Computed values

[GGA-PBE] Ni₅PtBe₄ in P4/nmm, tetragonal: magnetic moment per atom = 0.00 μB per atom
[r²SCAN+rVV10] LiPb₂F₅ in Cmc2₁, orthorhombic: average volume per atom = 14.8 Å^3/atom
[HSE (33% exact exchange) defect energies in mass action] crystal of AlSb grown at anion share 0.3 and a temperature of 400 °C, with zinc doping of 10^17.55 per cm³ (remark: an upper limit): decimal logarithm of the compensation charge density in cm⁻³ = 12
[r²SCAN, against HSE06's band edges] zinc rhodate spinel, Hᵢ: donor ionization energy = 0.97 eV, acceptor charge transition level referenced to the VBM = 2.14 eV, ionization energy of the deepest defect level, measured from the nearer band edge = 0.97 eV
[r²SCAN] KAc₂Te₃ in P-3m1, trigonal, (0001) surface: γ_surf = 0.35 J/m2
[r²SCAN+rVV10] CsBaPt₄ in F-43m, cubic, (110) surface: γ_surf = 1.08 J/m2
[r²SCAN] HgSeSO₇ in P2₁, monoclinic: density ρ = 4.40 g/cm3, energy relative to competing phases = 62 meV/atom, cohesive energy per atom = 3.42 eV per atom
[r²SCAN] scheelite-type AgTcO4 in I41/a, neutral Ag vacancy, Ag-rich: formation energy = 1.80 eV
[learned potential, on a structure that it relaxed and DFT didn't] Ru₂B in P6₃/mmc, hexagonal, (0001) surface: MLIP adsorption energy E_ads of N at the MLIP-relaxed geometry = -0.37 eV, MLIP adsorption energy E_ads of O at the MLIP-relaxed geometry = 0.14 eV, nitrogen adsorption energy minus oxygen adsorption energy with structures relaxed and evaluated by a machine-learning potential = -0.51 eV
[r²SCAN] Y2ThCu4 in Imm2: density ρ = 7.63 g/cm3, energy relative to competing phases = 25 meV/atom, cohesive energy per atom = 4.44 eV per atom, N(EF) = 0.70 per eV per atom
[r²SCAN] Cs₂BaW₂O₈ in C2/c, monoclinic: EST (electron) = 1.22 eV, electron polaron level below the CBM = 2.77 eV, W-centered electron polaron level depth = 2.77 eV
[r²SCAN+rVV10] Cu3PS4 in P63mc: density ρ = 4.28 g/cm3, energy relative to competing phases = 27 meV/atom, cohesive energy per atom = 3.88 eV per atom
[r²SCAN+rVV10] TlPb2Cl4F3 in C2/m: average volume per atom = 24.8 Å^3/atom
[HSE] RhOF in Pmmn, orthorhombic: calculated band gap Eg = 2.12 eV
[r²SCAN] UAu₂Sn in I4/mmm, tetragonal: density ρ = 14.03 g/cm3, energy relative to competing phases = -71 meV/atom, cohesive energy per atom = 4.33 eV per atom, N(EF) = 0.42 per eV per atom
[r²SCAN] Sc₂Cu₂In in P4/mbm, tetragonal: magnetic moment per atom = 0.00 μB per atom